{"compound": "CaGaZn₃", "space_group": "I4mm", "system": "Li replacing Ga (Li_Ga), 1 out of 5", "method": "DFT (r2SCAN)", "substitution energy [eV]": 1.02}